Task: estimate the rev-vdW-DF2//r2SCAN+rVV10 result for the etch step (*O)3SiCl + HF(g) + NH3(g) → (*O)3SiF + HCl(g) + NH3(g) (HF replacing Cl, with NH3 as the proton's relay) on low-cristobalite SiO₂(101) surface with 4.9 Cl per 100 Å² (1.63 nm² cell) (remark: r2SCAN+rVV10 missed its lab check on barriers).
Answer: E_act (adsorbed reactants → TS) 0.26 eV, ΔE‡ measured from the separated reactants -0.69 eV and largest forward energy span between any two states of the reaction profile, including desorption 0.77 eV

Q: What does HSE06-D3(BJ)//r2SCAN+rVV10 give for the etch step (*Ge)2(*GeH)GeF + HF(g) + NH3(g) → (*Ge)(*GeH)GeF2 + *GeH + NH3(g) (HF breaking the Ge-Ge back bond, with NH3 as the proton's relay) on H-Ge(100) surface (2×1, 1 H on each dimer atom) (1.28 nm² cell) (remark: r2SCAN+rVV10 missed its lab check on barriers; a higher saddle may lie on the way; the saddle covers only a later part of the step)?
A: The E_act (adsorbed reactants → TS) is 1.65 eV and the ΔE‡ measured from the separated reactants is 0.52 eV.

Task: estimate the rev-vdW-DF2//r2SCAN+rVV10 result for the reaction Si-H* + ZrCp(NMe2)3 → Si-Zr(C5H5)(NMe2)2* + HNMe2 (ligand exchange on a hydrogen-ended surface) on Si(100)-(2×1), with one H on each dimer atom (1.18 nm² cell) (remark: not checked against measurements; a lower path may exist).
Answer: barrier height referenced to the adsorbed state 0.55 eV, apparent barrier referenced to separated reactants -0.10 eV, activation energy of the reverse reaction starting from the adsorbed products 0.44 eV and maximum uphill energy along the full pathway through desorption, from any state to any later one 0.55 eV

Q: What does HSE06-D3(BJ)//r2SCAN+rVV10 give for the ligand transfer F* + SiHCl(CH3)2 → Cl* + SiHF(CH3)2, which hands Cl to the added Zr atom (originally bonded to 6 F) on β-ZrF4(100) with one added ZrF4 unit (1.54 nm² cell) (remark: r2SCAN+rVV10 missed its lab check on barriers; a lower path may exist)?
A: The E(TS) − E(adsorbed state) is 0.71 eV, the energy of the TS referenced to the separated reactants is 0.04 eV, the Ea,rev (from the adsorbed products) is 0.97 eV and the effective activation energy Ea,eff (largest uphill climb from any state to a later one, desorption included) is 0.83 eV.